rev-vdW-DF2 gives the band of the symmetric Si-O stretch of O bonded to C and Si (mixed with the skeletal bend at Si bonded to C and three O; one mode per cell) at the reacting site after the step O-H* + SiPh(OMe)3 → O-SiPh(OMe)2* + MeOH on OH-terminated α-cristobalite SiO₂(101) with 4.9 single Si-OH groups per nm² (simulation cell of 1.6 nm²) (remark: not checked against measurements; the product may have lower forms) an IR band intensity per simulation cell (electric field along the surface normal) of 27 km/mol.